First-principles data

| crystal | space group | case | functional | remark | result |
|---|---|---|---|---|---|
| wurtzite GaN | P63mc | Zn on Ga's site next to a vacancy of N, net spin 0 μB at charge +2 and 1 μB at charge +1 | r2SCAN meta-GGA | one charge is never the lowest (negative U) | mass-weighted displacement ΔQ between the charge states (+2/+1) 3.94 amu^½ Å; largest displacement of an atom between the charge states (+2/+1) 0.26 Å |
| hafnon (HfSiO₄) | - | Bi substituting for Hf, net spin 0 μB at charge +1 and 1 μB at charge 0 | HISS | - | mass-weighted displacement ΔQ between the charge states (+1/0) 1.59 amu^½ Å; largest displacement of an atom between the charge states (+1/0) 0.10 Å |
| rutile SnO₂ | - | Ir substituting for Sn, net spin 2 μB at charge +1 and 1 μB at charge 0 | DD-r²SCAN | - | mass-weighted displacement ΔQ between the charge states (+1/0) 1.15 amu^½ Å; largest displacement of an atom between the charge states (+1/0) 0.05 Å |
| HfZrO4 | Pc | interstitial N, net spin 1 μB at charge +4 and 0 μB at charge +3, in a metastable form at charge +3 | HSE06 hybrid DFT | one charge is never the lowest (negative U); an unsure charge correction | mass-weighted displacement ΔQ between the charge states (+4/+3) 3.11 amu^½ Å; largest displacement of an atom between the charge states (+4/+3) 0.41 Å |
| O_i near the a-HfO₂/a-InGaZnO₄ interface | - | 0.8 Å into the amorphous HfO2 from interface 2, bonded to 1 Hf + 1 In + 1 O at charge 0, bonded to 3 Hf + 1 In at charge -2 | HSE06 hybrid DFT | one site in one model; not converged with the cell's size; this method missed its lab check; includes rebonding | mass-weighted displacement ΔQ between the charge states (0/-2) 11.6 amu^½ Å |
| interstitial O near the interface of Al2SiO5 on GaN(0001) | - | 4.6 Å into the amorphous Al2SiO5 from interface 2, the N face, (000-1), of GaN against Al2SiO5, bonded to 2 Al + 1 O at charge 0, bonded to 2 Al at charge -2 | HSE06 hybrid DFT | one site in one model; includes a wider rearrangement of the stack; the defect moves or rebonds away from this site; its depth differs with its charge; this method missed its lab check; includes rebonding | mass-weighted displacement ΔQ between the charge states (0/-2) 21.6 amu^½ Å |
| beta-SiC | - | Cu substituting for Si, net spin 2 μB at charge -1 and 1 μB at charge -2 | DD-r²SCAN | the spin is unsure | mass-weighted displacement ΔQ between the charge states (-1/-2) 0.74 amu^½ Å; largest displacement of an atom between the charge states (-1/-2) 0.05 Å |
| zincblende ZnSe | - | Zn vacancy defect, net spin 1 μB at charge -1 and 0 μB at charge -2 | r2SCAN meta-GGA | - | mass-weighted displacement ΔQ between the charge states (-1/-2) 1.57 amu^½ Å; largest displacement of an atom between the charge states (-1/-2) 0.07 Å |
| alpha-quartz SiO₂ | - | F–Hf complex (Fᵢ–Hf(Si)), net spin 1 μB at charge 0 and 0 μB at charge -1, in a metastable form at charge -1 | r2SCAN meta-GGA | - | mass-weighted displacement ΔQ between the charge states (0/-1) 3.76 amu^½ Å; largest displacement of an atom between the charge states (0/-1) 0.29 Å |
| ZrSiO4 | I41/amd | N on O's site, net spin 1 μB at charge +2 and 0 μB at charge +1, in a metastable form at charge +1 | HSE06 hybrid DFT | one charge is never the lowest (negative U); the same atoms are lower as another defect | mass-weighted displacement ΔQ between the charge states (+2/+1) 1.82 amu^½ Å; largest displacement of an atom between the charge states (+2/+1) 0.12 Å |
| interstitial C near the interface of amorphous HfO2 on amorphous InGaZn4O7 | - | 0.4 Å into the amorphous HfO2 from interface 2, bonded to 3 O at charge +4, bonded to 2 O + 1 Zn at charge +2 | HSE06 hybrid DFT | one site in one model; one charge is only metastable; not converged with the cell's size; its depth differs with its charge; this method missed its lab check; includes rebonding | mass-weighted displacement ΔQ between the charge states (+4/+2) 21.0 amu^½ Å |
| tetragonal SrTiO3 | I4/mcm | Cu on Ti's site, net spin 0 μB at charge +1 and 1 μB at charge 0 | r2SCAN meta-GGA | depends on the cell's size; may include a distortion of the host itself | mass-weighted displacement ΔQ between the charge states (+1/0) 2.26 amu^½ Å; largest displacement of an atom between the charge states (+1/0) 0.12 Å |